Calculated properties

With DFT-r2SCAN, we obtain for a neutral Pd vacancy in Sr2Pd4CuSb3 (space group P-4m2) (site 2g at 0 0.5 0.62, Pd-rich) a unrelaxed formation energy of 1.49 eV and a change of net moment of 0.0 μB.